## LaCrC (P4/nmm)
r²SCAN+rVV10 results
ε2^inter(3 eV): 12
ε2^inter(5 eV): 10

## YMg2Si2 (P4/mmm)
DFT-r2SCAN results
ε2^inter(0.5 eV): 36
ε2^inter(0.75 eV): 26
ε2^inter(1 eV): 22
ε2^inter(1.25 eV): 16
ε2^inter(1.5 eV): 15
ε2^inter(2 eV): 19

## RhTi3S6 (R-3)
DFT-r2SCAN results
ε2^inter(0.5 eV): 54
ε2^inter(0.75 eV): 34
ε2^inter(1 eV): 18
ε2^inter(1.25 eV): 13
ε2^inter(1.5 eV): 9.3
ε2^inter(2 eV): 12

## Ba3Ag9In2 (Immm)
DFT-r2SCAN results
ε2^inter(3 eV): 5.0
ε2^inter(5 eV): 4.0